When Ba2AuZn3Sn4 (space group P-4m2, tetragonal) is calculated with r2SCAN meta-GGA, the Re(ε) at 633 nm is 2.6 and the imaginary part of the dielectric constant at a wavelength of 633 nm is 21.